{"compound": "Cl/Si(001)-(2×1)", "system": "gain peak (mostly the symmetric Ge-H stretch of GeH3 bonded to Ge) in the infrared difference spectrum (after less before, reacting groups only, field normal to the surface, 20 cm-1 line width) of the step GeH4(g) + Cl* → GeH3* + HCl(g) (at a surface Ge atom next to Si), 2.4 nm² cell", "method": "r2SCAN+rVV10", "remark": "the product may have lower forms", "harmonic vibrational frequency [1/cm]": 2157}
{"compound": "amorphous SiO2 with 4.1 OH per nm²", "system": "band of the wag of CH2 bonded to C and Si (one mode per cell) at the reacting site after the step O-H* + Si(nPr)Cl3 → O-Si(nPr)Cl2* + HCl, 1.5 nm² cell", "method": "DFT-PBEsol", "remark": "such values missed their lab check in r2SCAN+rVV10; one small patch, and a learned potential made the glass; the product may have lower forms", "harmonic vibrational frequency [1/cm]": 1175}